Task: estimate the r2SCAN+D3(BJ) result for stibnite diantimony trisulfide [Pnma] (uniaxial strain ∥ [001]: -0.75%).
Answer: calculated direct band gap 1.576 eV
As measured, unstrained Sb2S3 (Pnma) has a smallest direct gap of 1.72 eV (single crystal, optical absorption).

Q: What does r2SCAN meta-GGA give for In5Sn2 [C2/m] (uniaxial strain ∥ [100]: +1%)?
A: The a is 11.04 Å, the lattice parameter b is 4.768 Å, the unit-cell parameter c is 7.176 Å, the density is 7.182 g cm⁻³, the average nearest-neighbor distance ⟨d_NN⟩ is 3.270 Å and the minimum first-shell coordination distance d_min of Sn is 3.231 Å.

Task: estimate the rVV10 result for krypton (Kr) [Im-3m].
Answer: atomic volume 43 Å³ per atom

Q: What does vdW-DF2 give for HfZr7Si8 [Cm]?
A: The calculated energy gap is 0.0 eV.

Task: estimate the DFT (PBEsol) result for LiBSe2 [I-42d].
Answer: E_f -0.6 eV per atom

Q: What does SevenNet-l3i5 (machine-learned potential) give for CsYbF3 [Pm-3m]?
A: The E_f is -3.7 eV per atom.

Q: What does HSEsol give for CdMg7S6Se2 [P3m1] (+3% biaxial (0001) strain at constant perpendicular cell length)?
A: The calculated direct band gap is 3.139 eV.

Task: estimate the HSE06 hybrid DFT result for tetraindium triselenide (In4Se3) [Pnnm] (strained +5.4% in shear between [010] and [001]).
Answer: average nearest-neighbor distance ⟨d_NN⟩ 2.711 Å, minimum first-shell coordination distance d_min of In 2.635 Å and longest In–neighbour distance in the first coordination sphere 3.605 Å

Q: What does TPSS give for Mn5Pt [Pmmm]?
A: The calculated energy gap is 0.0 eV.

Q: What does HSE06 hybrid DFT give for YCuSnS3 [P2_1/m]?
A: The atomic volume is 22 Å³ per atom.

Task: estimate the r2SCAN meta-GGA result for Ag2As2S7 [C2/m].
Answer: density 3.676 g cm⁻³, average nearest-neighbor distance ⟨d_NN⟩ 2.228 Å, a 9.361 Å, lattice parameter b 10.35 Å, unit-cell parameter c 5.936 Å and lattice angle β of the conventional cell 112.0 °

Q: What does optB88-vdW give for LaFeSi [P4/nmm] ((100) biaxial strain, ε = +3%)?
A: The average DOS within approximately ±0.2 eV of the Fermi level is 0.974 states/eV per atom, the strain energy is 14.80 meV atom⁻¹ and the average in-plane stress (tensile positive) is 3.659 GPa.